Simulation summary

crystal  symmetry  method  density of states N(E) averaged over approximately E_F ± 0.2 eV [states/eV per atom]  average v_F [10⁵ m/s]  elastic stiffness c11 [GPa]  elastic stiffness c12 [GPa]  elastic stiffness c13 [GPa]  elastic stiffness c33 [GPa]
In-Ti-Ga compound InTiGa₂  P4/mmm  PBEsol  0.627  5.094  100.9  111.7  68.25  157.0